Computed values

crystal, case, method, remark, log10 of the zero-point-corrected forward rate per second (at 125 °C), log10 of the zero-point-corrected forward rate per second (at 400 °C)
germanium dangling bond with three silicon neighbors near the interface between SiO2 and relaxed Si0.75Ge0.25(001), "0.5 Å into the Si0.75Ge0.25 from interface 2, total charge 0, reaction: Ge-H → bare Ge + H in a nearby bond", HSE06 + transition-state theory with a kT/h prefactor, "one path at one site in one model; more than one step, with one saddle converged; this method missed its lab check", -15.7, -3.8